{"compound": "tetragonal BaGeAs2", "space_group": "I-42d", "method": "PET-MAD-S 1.6 (machine-learned potential)", "enthalpy of formation [eV per atom]": -0.74}
{"compound": "orthorhombic ZrIr2Si (001)", "space_group": "Cmcm", "system": "6.9 Å film", "method": "hybrid DFT (HSE06)", "DOS near E_F (about ±0.2 eV) [states/eV per atom]": 0.608}
{"compound": "monoclinic Zr5TaN6", "space_group": "Pm", "system": "point defect As_N (next to 1 Ta and 5 Zr), 1 in 12", "method": "DFT (r2SCAN)", "DOS near E_F (about ±0.4 eV) [states/eV per atom]": 0.324}
{"compound": "TiAuZn2", "system": "(110) film, about 9 Å thick, with Ag for the outermost Zn", "method": "vdW-DF2", "magnetic moment per atom [μ_B/atom]": 0.10}
{"compound": "cubic PdBiTe (001)", "space_group": "P213", "system": "6.6 Å film", "method": "DFT (PBEsol)", "valence band maximum below the vacuum level [eV]": 4.62}
{"compound": "tetragonal ScHfZn2 (110)", "space_group": "P4/mmm", "system": "4.6 Å film", "method": "hybrid DFT (HSE06)", "remark": "doubtful: it includes the strain energy of another functional's geometry", "specific surface energy [J/m^2]": 1.70}
{"compound": "SrAu3Si2", "space_group": "P-1", "method": "OFR2", "DOS near E_F (about ±0.4 eV) [states/eV per atom]": 0.376}
{"compound": "tetragonal Ba3Mg2Zn", "space_group": "P4/mmm", "system": "neutral point defect Zn_i, 24-atom cell", "method": "DFT (PBEsol)", "DOS near E_F (about ±0.4 eV) [states/eV per atom]": 0.869}
{"compound": "MgHfIr2", "space_group": "P4/mmm", "method": "r2SCAN+SOC", "remark": "doubtful: it includes the strain energy of another functional's geometry", "enthalpy of formation [eV per atom]": -0.87}
{"compound": "rhombohedral Sr4HgPb2", "space_group": "R-3m", "method": "hybrid DFT (HSE06)", "theoretical energy gap [eV]": 0.33}
{"compound": "hexagonal Mg2NiSi", "space_group": "P63/mmc", "method": "PET-OMat-S (machine-learned potential)", "C44 [GPa]": 67.06, "ν (Hill average)": 0.171, "longitudinal wave speed c_L in a polycrystal [km/s]": 6.897, "polycrystalline shear wave velocity [km/s]": 4.346, "Debye temperature derived from elastic moduli [K]": 566.8}
{"compound": "monoclinic PtPdS4", "space_group": "P21/c", "system": "point defect I_S (next to 2 Pd and 1 S), 12.5% I", "method": "r2SCAN+rVV10", "cell parameter a [Å]": 8.266, "unit-cell edge length b [Å]": 5.449, "cell length c [Å]": 5.590, "average distance from the dopant site to its 3 nearest neighbors [Å]": 2.837, "change in average atomic volume [%]": 6.329}
{"compound": "orthorhombic VFe2PdPt5", "space_group": "Fmm2", "method": "DFT (PBEsol)", "remark": "doubtful", "atomic volume [Å³ per atom]": 13.9}
{"compound": "V2Rh3", "space_group": "Immm", "system": "(001) surface, 13.7 Å film", "method": "DFT (r2SCAN)", "work function [eV]": 4.20}
{"compound": "trigonal Mo3MnGa2C2 (11-20)", "space_group": "P3m1", "system": "7.5 Å film", "method": "hybrid DFT (HSE06)", "DOS near E_F (about ±0.2 eV) [states/eV per atom]": 0.287, "spin polarisation near the Fermi level [%]": 21.10, "maximum spin magnetic moment on a single atom [μ_B]": 3.659}
{"compound": "triclinic Sc6P2As3Sb", "space_group": "P-1", "system": "point defect Ge_As (site 1 of 2), 1 in 9", "method": "DFT (PBEsol)", "substitution energy E_sub [eV]": 1.58}
{"compound": "monoclinic Ga3SeS2", "space_group": "Cm", "system": "sheet, 2 layers", "method": "r2SCAN+D3(BJ)", "electron band mass [m_0]": 0.20}
{"compound": "SrY2Sn9", "space_group": "P4/mmm", "system": "Sb substituting for Sn (site 1 of 4), 1 in 18", "method": "HSEsol", "DOS near E_F (about ±0.4 eV) [states/eV per atom]": 0.430}
{"compound": "YRh4Ge2", "space_group": "P42/mnm", "system": "(001) surface, 5.8 Å film", "method": "HISS", "remark": "doubtful: it includes the strain energy of another functional's geometry", "specific surface energy [J/m^2]": 2.18}
{"compound": "tetragonal YGaAl6N8", "space_group": "P-42m", "system": "point defect Sc_Y, 1 in 4", "method": "hybrid DFT (HSE06)", "theoretical maximum gap around the Fermi energy [eV]": 3.913, "theoretical energy gap between occupied and unoccupied states [eV]": 3.913}
{"compound": "monoclinic MgZnGeSi2O8", "space_group": "Cm", "method": "DFT (PBEsol)", "remark": "doubtful", "hole effective mass m_h* harmonically averaged over directions [m_0]": 2.116}
{"compound": "tetragonal In2GeSTe2 (110)", "space_group": "I4mm", "system": "8.9 Å film", "method": "r2SCAN+SOC", "remark": "doubtful: it includes the strain energy of another functional's geometry", "specific surface energy [J/m^2]": 0.15}
{"compound": "CaHg2", "space_group": "P6/mmm", "method": "HSEsol", "theoretical energy gap [eV]": 0.00}
{"compound": "tetragonal Pt5SiBi", "space_group": "P4/mmm", "system": "neutral point defect Pt_Bi, 28-atom cell, from the pure elements", "method": "rMS-RPBEl", "remark": "doubtful: it includes the strain energy of another functional's geometry", "E_form [eV]": 0.28}
{"compound": "monoclinic rubidium tetrabromoaurate(III)", "space_group": "P21/c", "method": "sX-LDA", "theoretical minimum vertical band gap [eV]": 2.081}
{"compound": "rhombohedral Pt2PdGe4 (11-20)", "space_group": "R-3m", "system": "9.9 Å film", "method": "r2SCAN+SOC", "DOS near E_F (about ±0.2 eV) [states/eV per atom]": 0.400}
{"compound": "CuZnAs", "space_group": "P-3m1", "system": "(0001) surface, 14.4 Å film", "method": "DFT (PBEsol)", "work function [eV]": 5.03}
{"compound": "trigonal BaIrPdO6", "space_group": "P312", "method": "DFT (PBEsol)", "atomic volume [Å³ per atom]": 14.9}
{"compound": "triclinic WSe6ICl6", "space_group": "P-1", "system": "point defect S_Se (site 3 of 3), 1 in 12", "method": "r2SCAN+D3(BJ)", "DOS near E_F (about ±0.4 eV) [states/eV per atom]": 0.549}
{"compound": "tetragonal Ni8Si", "space_group": "I4/mmm", "system": "neutral point defect Si_Ni (next to 10 Ni and 2 Si), 27-atom cell", "method": "r2SCAN+rVV10", "DOS near E_F (about ±0.4 eV) [states/eV per atom]": 0.904, "spin polarisation near the Fermi level [%]": -46.85, "total spin moment m_s of the cell [μ_B]": 8.848, "maximum spin magnetic moment on a single atom [μ_B]": 0.588}
{"compound": "Hf2TiSe2Te4", "system": "neutral point defect V_Hf in a sheet, 27-atom cell, from the pure elements", "method": "DFT (PBEsol)", "E_form [eV]": 4.85}
{"compound": "HfAu2Zn", "space_group": "Fm-3m", "method": "PET-OMat-S (machine-learned potential)", "enthalpy of formation [eV per atom]": -0.46}